Q: What does HSE give for a vacancy–P defect pair (VCd–PTe) in cubic CdTe (remark: P_Te–v_Cd(+3) can rearrange into a lower defect; P_Te–v_Cd can rearrange into a lower defect)?
A: The magnetic moment (q = +3) is 0 μB.

Task: estimate the r²SCAN+rVV10 result for a random alloy of MgTe0.625Se0.375 in P63mc.
Answer: energy of mixing 14.7 meV per atom, mixing enthalpy interaction parameter 0.126 eV per shared site, crystallographic density D_x 3.65 g/cc and deviation from Vegard's law, (V − V_Vegard)/V_Vegard -0.2 %

Task: estimate the r²SCAN+rVV10 result for the TlGaTe2 (100) surface in I4/mcm, No. 140 (top layer Te, then TlGa, from the bulk band edges).
Answer: VBM depth below vacuum 5.37 eV

Task: estimate the r²SCAN+rVV10 with HSE06 band edges result for Se on Zn's site in MgZnSe2 in Pna21.
Answer: (+2/+1) charge transition level above the VBM 0.34 eV, (+2/+1) charge transition level below the CBM 2.79 eV, (+1/0) charge transition level above the VBM 0.77 eV, (+1/0) charge transition level below the CBM 2.35 eV, (0/−2) charge transition level above the VBM 1.94 eV and (0/−2) charge transition level below the CBM 1.19 eV

Q: What does r²SCAN with HSE06 band edges give for a native S interstitial (S_{i}) in SrCa5S6 in C2/m, No. 12?
A: The (+1/0) charge transition level above the VBM is 0.47 eV, the (+1/0) charge transition level below the CBM is 2.96 eV, the (0/−2) charge transition level above the VBM is 3.40 eV and the (0/−2) charge transition level below the CBM is 0.02 eV.

Task: estimate the r²SCAN result for a H–Hf defect pair (H_{i}–Hf_{Al}) in theta-Al2O3.
Answer: metastable (+2/+1) charge transition level above the VBM 3.69 eV and metastable (+1/0) charge transition level above the VBM 1.36 eV

Q: What does r²SCAN with HSE06 band edges give for a Li-for-Ca substitution (LiCa) in SrCaSn in Pnma, No. 62?
A: The (0/−1) charge transition level above the VBM is 0.01 eV and the (0/−1) charge transition level below the CBM is 0.66 eV.

Q: What does r²SCAN+rVV10 give for the (010) surface of SmBr3 in Cmcm (ending in Br over 2 Br, from the bulk band edges) (remark: 4f levels left out)?
A: The VBM depth below vacuum is 7.06 eV.